Simulation summary

CHC(O)CHCO* → OCCHCO* + CH* on Co(0001) by r²SCAN+rVV10//rev-vdW-DF2 (remark: not checked against measurements) → reaction energy for separately adsorbed reactants and products -0.05 eV
oxygen-vacancy–sulfur complex near the amorphous SiO2/amorphous InGaZnO4 interface (model no. 2), z = 6.6 Å into amorphous InGaZnO4, with z = 0 at interface 1 by DFT (r2SCAN) (remark: one site in one model; one charge is only metastable; the glass itself may hold the carrier; the same calculation in HSE06 missed its lab check) → Et − Ev (+1/0), a-InGaZnO4 -0.01 eV